* Sc$_2$PtAg (space group #225): r²SCAN mean Bader basin volume V$_{Bader}$ of Sc 10.9 Å³, mean Bader basin volume V$_{Bader}$ of Pt 29.5 Å³, mean Bader basin volume V$_{Bader}$ of Ag 23.0 Å³
* Zr$_6$Bi$_2$Sb (space group #189): r²SCAN mean Bader basin volume V$_{Bader}$ of Zr 19.3 Å³, mean Bader basin volume V$_{Bader}$ of Bi 33.5 Å³, mean Bader basin volume V$_{Bader}$ of Sb 29.5 Å³